SrNiCu<sub>2</sub> (R3m), (11-20) face, thickness t = 10.3 Å by AM05 → vacuum work function 2.81 eV
LaSc<sub>2</sub>Al<sub>3</sub>, (110)-oriented film, film thickness ~12 Å, plane indexed on the ordered lattice by r2SCAN meta-GGA → vacuum work function 3.35 eV
MgZrIrAl (F-43m), (110) surface, 11.3 Å film by DFT (PBEsol) → vacuum work function 3.85 eV
AlB<sub>2</sub>P<sub>2</sub>As, (100)-oriented film, film thickness ~9 Å, plane indexed on the ordered lattice by mTASK (remark: doubtful) → vacuum work function 4.64 eV